Computed values

- O₂Ru (P4₂/mnm, tetragonal), Ar trapped at a vacancy of Ru: RPBE on rescaled r2SCAN geometries (remark: not checked against measurements; run without spin, though r2SCAN would give the crystal moments; the small cell strains the interstitial, raising its energy) log10 of the vacancy-to-host-atom ratio at which half of the argon is trapped at 100 °C -57.9, log10 of the vacancy-to-host-atom ratio at which half of the argon is trapped at 400 °C -32.1, log10 of the vacancy-to-host-atom ratio at which half of the argon is trapped at 800 °C -20.1
- HfN (Fm3̄m, cubic), Ar trapped at a vacancy of N: PBEsol on rescaled r2SCAN geometries (remark: not checked against measurements; the small cell strains the interstitial, raising its energy) log10 of the vacancy-to-host-atom ratio at which half of the argon is trapped at 100 °C -58.2, log10 of the vacancy-to-host-atom ratio at which half of the argon is trapped at 400 °C -32.2, log10 of the vacancy-to-host-atom ratio at which half of the argon is trapped at 800 °C -20.2
- NTa (P6̄m2, hexagonal), Ar trapped at a vacancy of Ta: RPBE on rescaled r2SCAN geometries (remark: not checked against measurements; the small cell strains the interstitial, raising its energy; a lower, broken-up form of the interstitial isn't counted) log10 of the vacancy-to-host-atom ratio at which half of the argon is trapped at 100 °C -131.4, log10 of the vacancy-to-host-atom ratio at which half of the argon is trapped at 400 °C -72.8, log10 of the vacancy-to-host-atom ratio at which half of the argon is trapped at 800 °C -45.6
- Al (Fm3̄m, cubic), Ar trapped at a vacancy: r²SCAN (remark: not checked against measurements; the small cell strains the interstitial, raising its energy) log10 of the vacancy-to-host-atom ratio at which half of the argon is trapped at 100 °C -49.8, log10 of the vacancy-to-host-atom ratio at which half of the argon is trapped at 400 °C -27.2, log10 of the vacancy-to-host-atom ratio at which half of the argon is trapped at 800 °C -16.7